Computed values

the B-doped Σ5 (310)[001] symmetric tilt grain boundary in bcc Mo (interstitial, 3.19 solute atoms per nm²) was studied in PBEsol + Landauer transport (remark: the same calculation in r2SCAN missed its lab check on pure metals' clean boundaries; the solute changed the boundary's structure), where its ΔRA relative to the clean boundary equals 0.261 fΩ m², its resistance-area product equals 0.897 fΩ m², its mean electron reflectance equals 53.2 % and its conductance per area from the Landauer formula equals 0.5931 ×10¹⁵ S/m².
ruthenium replacing aluminum at a Σ5 (310)[001] symmetrical tilt boundary in CsCl-structured RuAl (1.18 solute atoms per nm²) was studied in PBEsol + Landauer transport (remark: the same calculation in r2SCAN missed its lab check on pure metals' clean boundaries; may not be converged), where its ΔRA relative to the clean boundary equals -0.060 fΩ m², its resistance-area product equals 2.18 fΩ m², its mean electron reflectance equals 74.1 % and its conductance per area from the Landauer formula equals 0.3394 ×10¹⁵ S/m².